DFT results

compound; space group; system; theory; remark; result
Ir₄TiMg₃; P4/mmm; -; PBEsol; -; "elastic constant C33 256.7 GPa; elastic constant C44 110.4 GPa; Poisson's ratio (Hill average) 0.279; longitudinal speed of sound in a polycrystal 4.891 km/s; transverse speed of sound in a polycrystal 2.709 km/s; elastic Debye temperature 368.5 K"
Ca2NCl; R-3m; -; DD-RSH-CAM; -; theoretical band gap 4.47 eV
Pb3S2Te; P-3m1; -; PBEsol; without LO-TO splitting; highest zone-center phonon frequency 219 cm-1
AuCo₃Ca₂; R3̄m; -; r2SCAN+rVV10; -; "density of states within about 0.2 eV of the Fermi level 0.602 states/eV per atom; spin polarisation near the Fermi level -59.77 %; largest spin moment on one atom 1.683 μB"
YScGaN3; P3m1; +1.5% uniaxial strain along [1-100], other dimensions held; PET-OMat-S (machine-learned potential); -; "energy relative to the unstrained cell 2.565 meV/atom; uniaxial stress, positive in tension 4.466 GPa"
MgCd₄Te₅; I4̄m2; -; PBEsol; -; lowest optical phonon at the zone centre (negative if imaginary) 28.54 cm⁻¹
ZnCoZr; Cmcm; -0.8% uniaxial strain along [001]; MACE-MPA-0 (machine-learned potential); -; volume 15.4 Å³/atom
TaNbSi2C4; P3m1; -; r2SCAN; -; phonon-limited resistivity at 300 K 104.4 μΩ cm
Al₅Co₄Ru; P4/mmm; -; HSE06; -; theoretical band gap 0.00 eV
Mo₂CaO₄; I4₁/amd; -; LDA; doubtful: it includes the strain energy of another functional's geometry; formation energy -2.20 eV/atom
GaNi₂Mg; P4/mmm; -; SevenNet-l3i5 (machine-learned potential); -; lowest optical phonon at the zone centre (negative if imaginary) 145.0 cm⁻¹
RbCsSb₂F₈; C2; -; PBE0; -; theoretical smallest direct gap 6.378 eV